Computed values

According to GGA-PBE, In4AlP2As3 [R3m, no. 160] (remark: doubtful: the gap is so narrow that the bands may be crossed or inverted) has a computed E_g^dir of 0.047 eV.
At the GLLB-SC level, SiO2 (silica) [C2, no. 5] shows a CBM effective mass of 0.64 m_e. Measurements on SiO2 (amorphous) find an electron mass of 0.5 m_e (film, tunnelling effective mass, thermally grown thin oxide, Fowler-Nordheim tunnelling).
At the HSE06@PBE level, argutite (germanium dioxide) (+1.6% strain along [100], no Poisson relaxation) shows a computed E_g of 3.2 eV. Experimentally, unstrained GeO2 (rutile, P42/mnm) has a band gap of 4.68 eV.
At the GGA-PBE level, MnCoNi4Al4 [P4mm, no. 99] (biaxially strained by +1% in the (001) plane) shows an average volume per atom of 12 A^3/atom.
According to r²SCAN, BaHgSe2 [R-3m, no. 166] has a ΔE_f of -1.3 eV per atom.
According to r2SCAN+D3(BJ), Bi5SbSe2Te7 [P3m1] has an average volume per atom of 33 A^3/atom.
At the MACE-MPA-0+D3(BJ) (machine-learned potential) level, ordered AlP0.5As0.5 [R3m, no. 160] shows an average volume per atom of 21 A^3/atom.
At the GGA-PBE level, Si2N2O (disilicon dinitride oxide) [Imm2, no. 44] shows a bulk elastic modulus of 122 GPa.